1. ordered In0.75Ga0.25Sb0.5As1.5 (P3m1): r2SCAN meta-GGA E_f -0.09 eV atom⁻¹
2. Ca3Zn3Bi2SbH3 (R3): PET-MAD-S 1.6+D3(BJ) (machine-learned potential) E_f -0.58 eV atom⁻¹